Calculated properties

DD-PBE0 on HSE06 geometries gives a Rh dopant on a Ti site (Rh_Ti) in rutile TiO2 (charge 0, spin 1/2, about C2h symmetry, nucleus: Rh with 6 O at 1.95 to 2.00 Å, part of the defect and with the most spin) (remark: transition-metal guests' couplings missed their lab check; the orbital term is left out, and may be large) a ¹⁰³Rh isotropic hyperfine coupling constant A_iso of 33.9 MHz and an anisotropic ¹⁰³Rh hyperfine constant b (A∥ = a + 2b) of 20.7 MHz.